Within r2SCAN+rVV10 on rev-vdW-DF2 geometries, an ordered monolayer of the carboxylic acid C8H8O2 (R-COOH → RCOO* + ½ H2, R = benzyl) on bare Co(0001) surface (3.17 molecules/nm², 1 per cell) (remark: this kind of calculation missed its lab check; such changes were mostly too negative) is found to have a change in work function on coating of -1.25 eV.
Within hybrid DFT (HSE06), interstitial Cr in wurtzite BeO (P63mc) (remark: a lower state may be missing; less sure for a partly filled d or f shell; the host's gap may be too narrow; the guest may have taken a host atom's site; this method missed its lab check) is found to have a transition level above valence band (+1/-1) of 6.88 eV, a transition level below conduction band (+1/-1) of 2.69 eV, a transition level above valence band (-1/-2) of 8.08 eV, a transition level below conduction band (-1/-2) of 1.48 eV, a transition level above valence band (-2/-3) of 8.88 eV and a transition level below conduction band (-2/-3) of 0.69 eV.
Within DFT (PBEsol), the solute Pb on the (111) surface of Cu (Fm-3m) (unreconstructed, with the A step (close-packed, with a square microfacet), on the vicinal (557) surface with terraces 12.4 Å wide, one Pb per 7.6 Å of step, with Pb in place of a top-layer Cu atom at the step's foot) is found to have a height above the unrelaxed step edge of -0.97 Å, an offset from the unrelaxed step edge towards the lower terrace of 1.84 Å and a shortest Pb-Cu distance of 2.51 Å.
Within DFT (r2SCAN), Sb migration by the vacancy mechanism in WSi2 (I4/mmm) (on Si's site, paired with a vacancy of Si) (remark: not checked against measurements; activation energies built on it missed their lab check) is found to have a migration barrier (within the (001) plane) of 1.08 eV, a upper bound on the migration barrier (in all three dimensions) of 2.00 eV and a top of the highest hop in which the guest moves (above the lowest guest-vacancy pair) of 0.98 eV.
Within DFT (r2SCAN), a Ga atom (bonded to 4 O; to 5 O without the defect; 2.23 Å from the defect) at an O vacancy (charge +2; the missing O was bonded to 3 Ga; nearest metals Ga at 2.1 Å, Ga at 2.1 Å, Ga at 2.2 Å, Ga at 3.1 Å and Ga at 3.1 Å) in Ga2O3 in the amorphous phase (remark: such values missed their lab check; a learned potential made the glass) is found to have a quadrupole coupling C_Q of ⁷¹Ga of 18.6 MHz and a field-gradient asymmetry η of 0.75.
A C atom (in C6H19AlN3; bonded to 3 H and N; one of 6 alike) of reacted Al(NMe2)3 (turned into C6H19AlN3 (with H from the slab, on Hf and O)) on a-HfO2 (6.7 OH/nm²) (areal coverage of 0.84 per square nanometer) was studied in r2SCAN ΔSCF on r2SCAN+rVV10 geometries (remark: its lab check passed, but had no case like this; one small patch, and a learned potential made the glass; other products may be lower), where its core-level C 1s binding energy (from the vacuum level of the adsorbate-free surface, calibrated to one measured line) equals 290.92 eV.
the reaction Co(acac)2* → Co(acac)* + acac* on Si-terminated CoSi2(111) precovered with 6.1 Co per nm² (1.49 nm² cell, acac: acetylacetonate) was studied in rev-vdW-DF2 (remark: this method missed its lab check on clean surfaces' barriers; the barrier may be too high, as the path starts above the reactants' lowest state), where its activation barrier from the adsorbed reactant equals 0.88 eV, its energy of the transition state relative to the gas-phase reactant equals -2.33 eV and its energy of the transition state less that on the clean surface, both relative to the gas equals -0.94 eV.
Within DFT (r2SCAN), an In atom (bonded to 5 O; to 4 O without the defect; 3.96 Å from the defect) at interstitial H (charge -1; as H on metal; nearest metals In at 1.8 Å, In at 2.0 Å, Zn at 2.4 Å, Zn at 2.7 Å and In at 3.2 Å) in amorphous InGaZnO_x (In/Ga/Zn molar ratio 2/1/2) (remark: not checked against measurements; a learned potential made the glass; usually not the lowest form at this charge; without the cell's charged background, about 0.2 eV higher per unit of positive charge; with the core hole its sign may differ) is found to have an initial-state In 1s binding-energy shift (relative to its element's mean in the defect-free film) of -0.01 eV and an initial-state In 1s binding-energy shift (relative to the same atom without the defect) of -0.15 eV.
Within rev-vdW-DF2, the band of the antisymmetric Hf-Cl stretch of Cl bonded to Hf (mixed with the skeletal bend at Si bonded to four O; 2 modes per cell) at the reacting site after the step Si-O-H* + HfCl4 → Si-O-HfCl3* + HCl (earlier: SiCl4 binds at O-H and loses Cl as HCl, then H2O replaces the grafted group's Cl with OH, releasing HCl (three times)) on hydroxylated α-cristobalite SiO2(101) (single silanols, 4.9 OH/nm²) (A_cell = 1.6 nm²) (remark: such values missed their lab check in r2SCAN+rVV10; the product may have lower forms; less sure, as it couples to atoms that were held) is found to have a harmonic wavenumber (intensity-weighted mean) of 330 cm-1.
the vapor-phase oxidative addition (OA) step Ru(C6H6) + GeH4 → RuH(C6H6)(GeH3) was studied in r2SCAN-D4//ωB97X-D3(BJ) (ωB97X-V for some structures) (remark: the same calculation in ωB97M-V missed its lab check on transition metals' reaction enthalpies), where its reaction enthalpy at 298 K equals -195.4 kJ/mol.
Within r2SCAN on r2SCAN+rVV10 geometries, a Cl atom (bonded to Si, and to W of the surface; one of 2 alike) of intact adsorbed Si(nPr)Cl3 on bare W(110) (coverage 0.88 per nm²) (remark: at best metastable, as a reacted form is lower) is found to have a Bader charge of Cl (ground state) of -0.76 e, a Bader charge of Cl (with the core hole, counting its charge) of -0.16 e and an adsorbate's gain of Bader electrons with the core hole (which overstates the charge transfer) of 0.47.
Within RPBE on r2SCAN+rVV10 geometries, a shorted SrVO3(001)/PbZr0.5Ti0.5O3(001)/SrVO3(001) MFM stack (tetragonal P4mm ferroelectric, SrO electrode termination) (17 cation planes, (Zr,Ti)O2-terminated ordered alloy, Pm-3m perovskite SrVO3 strained to fit the film, abrupt monodomain) (remark: the same calculation in r2SCAN+rVV10 missed its lab check; sensitive to spin; carriers spilled into the film in r2SCAN+rVV10, so barriers and fields reflect a pinned band edge, not the interface; includes any change in the interface's bonding) is found to have a change in the electron barrier on polarization switching (pointing away from the electrode minus toward it) of 1.73 eV.